At the rev-vdW-DF2 level, N₂H₄ adsorbed on the Ru(0001) surface with 1.9 preadsorbed Cp ligands per nm² (periodic surface cell of 1.59 square nanometres) shows a shortest N–Ru bond length between adsorbate and surface of 2.19 Å, an adsorbate N–H bond length of 1.03 Å and an internal N-N bond length of the adsorbate of 1.47 Å.